DFT results

CsCl-type RhIn [No. 221], Si at the In position (Si(In)), 12.5% Si-doped by GGA-PBEsol → DOS near E_F (about ±0.4 eV) 0.578 states/eV per atom